With r²SCAN ΔSCF on r²SCAN+rVV10 geometries, we obtain for a surface N atom (bonded to 4 Al; 0.1 Å below the adsorbate-free surface's top heavy atom) beside reacted F2 (split into 2 × F (on Al)) on pristine AlN (10-10) facet (coverage 1.08 × 10¹⁴ cm⁻²) (remark: its lab check passed, but had no case like this; other products may be lower) a N 1s BE (vs. E$_{vac}$ of the adsorbate-free surface, one-point calibration to experiment) of 401.02 eV, a N 1s BE shift from the substrate signal of -0.08 eV, an initial-state contribution to the N 1s core-level shift relative to the substrate peak of -0.36 eV and a final-state contribution to the N 1s core-level shift relative to the substrate peak of 0.28 eV.